First-principles data

Compound; Symmetry; Case; Method; Result
Cs2H6MnNa; #164; point defect Va_Cs[0], 30-site supercell; GGA-PBEsol; "net spin magnetic moment per cell 7 Bohr magnetons; maximum local spin moment 1.950 Bohr magnetons"
O1-NiO2; -; point defect Cu_Ni, 1-in-9 replacement; PBEsol+SOC; "net spin magnetic moment per cell 0.999 Bohr magnetons; maximum local spin moment 0.376 Bohr magnetons; largest orbital moment magnitude on any atom 0.026 Bohr magnetons"